formula; symmetry; case; functional; remark; result
CsInBr₃; #44; -4.5% isotropic strain within the (001) plane; DFT-r2SCAN; -; "longest Cs bond length in the first coordination shell 3.849 angstrom; ε⊥ (normal to the (001) plane) 2.461 %"
Cs₅H₃F₂; #12; -1.2% isotropic strain within the (001) plane; DFT-r2SCAN; -; "longest Cs bond length in the first coordination shell 3.174 angstrom; ε⊥ (normal to the (001) plane) 0.854 %"
Cs₄Cu₃Ag; #25; +2% isotropic strain within the (001) plane; DFT-r2SCAN; -; "longest Cs bond length in the first coordination shell 3.964 angstrom; ε⊥ (normal to the (001) plane) -2.593 %"
Cs2Cd2SPo2; C2/m; +2% uniaxial strain along [001]; DFT-HSE06; -; "longest Cs bond length in the first coordination shell 3.452 angstrom; mean transverse strain ε_trans -0.479 %"
Cs₃RbBr₄; #65; ε_[001] = +3%, uniaxial; DFT-r2SCAN; -; "longest Cs bond length in the first coordination shell 3.698 angstrom; mean transverse strain ε_trans -1.100 %"
orthorhombic CsPbBr₃; -; -; DFT-r2SCAN; -; longest Cs bond length in the first coordination shell 3.921 angstrom
CsAlS₂; #15; ε_[010] = +0.8%, uniaxial; DFT-r2SCAN; -; "longest Cs bond length in the first coordination shell 3.784 angstrom; mean transverse strain ε_trans -0.192 %"
CsI2; C2/m; -2% biaxial strain in the (100) plane; DFT-r2SCAN; -; "longest Cs bond length in the first coordination shell 4.399 angstrom; ε⊥ (normal to the (100) plane) 1.531 %"
CsH2I; Pmmn; +1.6% biaxial strain in the (001) plane; DFT-r2SCAN; -; "longest Cs bond length in the first coordination shell 4.162 angstrom; ε⊥ (normal to the (001) plane) -1.209 %"
γ-CsPbI₃; #62; ε_[100] = -2.4%, uniaxial; DFT-HSE06; -; longest Cs bond length in the first coordination shell 4.268 angstrom
Cs₄AuCuAs₂; #12; under 2 GPa pressure; DFT-r2SCAN; -; "longest Cs bond length in the first coordination shell 4.210 angstrom; ΔV/V -8.588 %"
Cs2Bi2O5; P1; -0.75% uniaxial strain along [100]; DFT-PBEsol; doubtful; longest Cs bond length in the first coordination shell 3.609 angstrom